Crystal  Space group  Case  lab value  Theory  Remark  Bulk modulus [GPa]
ScGaAl2N4  Pm  -  -  PET-MAD-S 1.6 (machine-learned potential)  -  182
Se  Pm-3m  -  Se (hexagonal, P3121): bulk modulus 9.27 GPa (piston displacement)  DFT-PBEsol  -  82
PdPt  P4/mmm  constrained to the NiPt lattice  -  DFT-PBEsol  -  494
VGeAl  Fdd2  -  -  SevenNet-l3i5 (machine-learned potential)  -  144
ordered CdS0.75Te0.25  P3m1  -  -  MACE-MPA-0 (machine-learned potential)  -  44
B2 NiTi  Pm-3m  -  bulk modulus 140 GPa (B2)  DFT-PBE  -  160
aluminium orthophosphate  I-4  -  AlPO4 (α-quartz type, P3121): bulk modulus 29.3 GPa (298 K, adiabatic, Hill average from single-crystal constants, ultrasonic pulse)  PET-OMAD-S (machine-learned potential)  -  19
K6Cl5Br  Cmmm  -  -  PET-OMAD-S (machine-learned potential)  -  21
GaB3As2Sb2  P3m1  -  -  SevenNet-0 (machine-learned potential)  -  94
CuZn4O5  Imm2  -  -  MACE-MPA-0 (machine-learned potential)  -  123
magnesium monoxide  Fm-3m  -  bulk modulus 162 GPa (halite)  DFT-PBEsol  -  161
HfWN2  P-6  -  -  PET-MAD-S 1.6 (machine-learned potential)  -  283
GePN3  Amm2  -  -  MACE-MPA-0 (machine-learned potential)  -  173
W2PtNi  Pmmm  -  -  DFT (r2SCAN)  -  296
Fe3CoPtNi  P4mm  -  -  EAM (force field)  doubtful: it relaxed to a cell whose proportions differ from the given one's by over 8%  194
NbBi  I41md  -  -  LAK  -  99